DFT results

According to PBEsol, ZrTi3Si3Ge in Pm (biaxially strained by +1.2% in the (001) plane) has a computed bandgap of 0.00 eV.

At the HSE03 level, CsMgF3 in Pm-3m shows a computed min. direct gap of 8.760 eV.

At the PBE level, CaEuAl8 in Cmmm shows a cell volume per atom of 21.2 Å³/atom.

At the HSE06@PBE level, BiPO4 in Cmcm (at 6 GPa) shows a computed min. direct gap of 5.686 eV.

According to SevenNet-l3i5 (machine-learned potential), BaSrGe2S6 in P-6m2 has a ΔE_f of -0.91 eV atom⁻¹.

At the WC level, RuSbS in P21/c shows an electron effective mass of 0.63 m_0.

At the PBE+D3(BJ) level, CuCl in P4/nmm shows a min. optical phonon freq. at Γ (imag. as negative) of 46.57 cm-1.

According to PET-OMAD-S (machine-learned potential), In2PN in R3m has a ΔE_f of 0.06 eV atom⁻¹.